DFT results

V3TaHf2C4 [#164] by PBEsol → volume per atom 12.3 Å3/atom
La2Y3ScSe9 [P3m1] by SevenNet-0+D3(BJ) (machine-learned potential) (remark: without LO-TO splitting) → top zone-centre optical mode 198 cm⁻¹
TiSn2Ge3Se12 [#1] by LDA (remark: doubtful: it includes the strain energy of another functional's geometry) → formation energy -0.25 eV atom⁻¹
silica [#4] by LDA (remark: doubtful) → orientationally averaged effective hole mass (harmonic average) 2.198 mₑ
Co2Ni [#227] by PBEsol → K0 207 GPa
AlNb2V3 [#123] by HISS+SOC → calculated band gap Eg 0.00 eV
Ti2WS2Se4 [#156] by r2SCAN+D3(BJ) → volume per atom 21.1 Å3/atom
FeCoB2 [Amm2] by AM05 → magnetic moment 0.18 μ_B/atom